DFT results

[B3LYP-D4/C-PCM with no outer waters] [Fe(CH4N2O)(H2O)5]³⁺ in aqueous solution, octahedral, sextet, ligand bound by 1 carbonyl O; ligand, in any protonation state: urea: maximum harmonic frequency ω_max = 3801 cm^-1
[B3LYP-D4/C-PCM with no outer waters] [Ti(C6H5O7)(OH)(H2O)2] (solvent: water), distorted octahedral, singlet, ligand bound by 1 alcohol O and 2 carboxyl O, protonated at carboxyl O; ligand, in any protonation state: citrate: maximum harmonic frequency ω_max = 3824 cm^-1
[B3LYP-D4/C-PCM with no outer waters] [Al(C5H9NO2)(OH)(H2O)4]²⁺ complex in water, octahedral, singlet, ligand bound by 1 carboxyl O, protonated at amine N; ligand, in any protonation state: L-prolinate: maximum harmonic frequency ω_max = 3854 cm^-1
[B3LYP-D4/C-PCM with no outer waters] [Bi(NH3)2(H2O)6]³⁺ in aqueous solution, trigonal dodecahedral, S = 0: maximum harmonic frequency ω_max = 3829 cm^-1
[B3LYP-D4/C-PCM with no outer waters] aqueous [In(C2H3O3)(H2O)4]²⁺, octahedral, singlet, ligand bound by 1 alcohol OH and 1 carboxyl O, protonated at coordinated alcohol O; ligand, in any protonation state: glycolate: maximum harmonic frequency ω_max = 3789 cm^-1
[B3LYP-D4/C-PCM with no outer waters] aqueous [Ga(HCO3)(OH)(H2O)4]⁺, octahedral, singlet, ligand bound by 1 O, protonated at O; ligand, in any protonation state: carbonate: maximum harmonic frequency ω_max = 3818 cm^-1
[B3LYP-D4/C-PCM with no outer waters] MoO3(C2H4NO2)2²⁻ (aq), distorted octahedral, singlet, ligand bound by 2 amine N and 1 carboxyl O; ligand, in any protonation state: glycinate: maximum harmonic frequency ω_max = 3545 cm^-1
[B3LYP-D4/C-PCM with no outer waters] [Cu(C4H13N3)(H2O)2]²⁺ complex in water, square pyramidal, doublet, ligand bound by 3 amine N; ligand, in any protonation state: diethylenetriamine: maximum harmonic frequency ω_max = 3837 cm^-1